DFT results

An In atom (bonded to 5 O; 3.43 Å from the defect) at an O vacancy (charge 0; the missing O was bonded to 1 In and 2 Zn; nearest metals In at 1.8 Å, Zn at 1.8 Å, Zn at 2.2 Å, Zn at 2.8 Å and In at 3.4 Å) in amorphous In-Ga-Zn oxide (In:Ga:Zn = 1:1:2) was studied in r2SCAN (remark: such values missed their lab check, which had only other elements; a learned potential made the glass), where its ¹¹⁵In quadrupolar coupling constant C_Q equals 335 MHz and its η$_Q$ equals 0.44.
the isolated neutral B–La diatomic system (lowest-energy state found, with respect to the isolated atoms) was studied in scalar-relativistic CCSD(T) (remark: not checked against measurements), where its interaction energy ΔE$_{int}$ at 0.45 Å equals 808.9 eV, its interaction energy ΔE$_{int}$ at 0.6 Å equals 348.5 eV, its interaction energy ΔE$_{int}$ at 0.7 Å equals 212.3 eV, its interaction energy ΔE$_{int}$ at 0.8 Å equals 135.4 eV, its interaction energy ΔE$_{int}$ at 0.9 Å equals 87.97 eV and its interaction energy ΔE$_{int}$ at 1 Å equals 56.53 eV.
Within r2SCAN, a free-standing (110) nanofilm (thickness 1.78 nm) of Mo (molybdenum) (Im$\bar{3}$m) (thickness: 8 atomic layers, adsorbate: F (ordered, top side only), coverage: 7.1 atoms/nm²) is found to have an adsorbate height h_F measured from the film's topmost atom of 1.54 Å and a d$_{min}$(F_ads–Mo) of 2.10 Å.
The reaction AlI* + F* + HI(g) → AlI2* + HF(g) at the added Al atom (originally bonded to 5 F) on α-AlF3(01-12) with one added AlF3 unit (1.92 nm² cell) was studied in RPBE//r2SCAN+rVV10 (remark: not checked against measurements; a state may be metastable), where its energy of reaction for ligand uptake equals 0.75 eV.